PBE gives RaTaCl7 (P312, No. 149) a magnetic moment per atom of 0.00 Bohr magnetons per atom.
PBE gives Pb2IF3 (P-3m1, No. 164) a magnetic moment per atom of 0.00 Bohr magnetons per atom.
r2SCAN gives double perovskite Sr2FeIrO6 (C2/m, No. 12) a magnetic moment per atom of 0.70 Bohr magnetons per atom.
r2SCAN gives CaPtSb2 (P4/nmm, No. 129) a magnetic moment per atom of 0.00 Bohr magnetons per atom.